{"compound": "rock-salt KCl", "method": "AM05", "longitudinal wave velocity v_l [km s⁻¹]": 3.78, "transverse elastic wave velocity [km s⁻¹]": 2.17, "Θ_D [K]": 223, "experiment": "longitudinal speed of sound = 3.88 km/s (sylvite), transverse speed of sound = 2.19 km/s (300 K, isotropic average from single-crystal constants), Debye temperature = 227 K (from elastic constants at ordinary temperatures)"}
{"compound": "rock-salt YbS", "space_group": "Fm-3m", "system": "on the r2SCAN structure", "method": "LAK", "calculated band-gap energy [eV]": 0.00, "experiment": "band gap = 1.0 eV (approximate value)"}
{"compound": "monoclinic NiP2", "space_group": "C2/c, No. 15", "method": "MS2", "formation energy [eV per atom]": -0.34, "experiment": "formation enthalpy = -129.3 kJ/mol (298 K, relative to white phosphorus)"}
{"compound": "Dy3Ga5O12", "space_group": "Ia-3d, No. 230", "method": "r²SCAN", "remark": "of the electrons alone, at long wavelengths", "refractive index": 1.96, "refractive index anisotropy (Δn)": 0.000}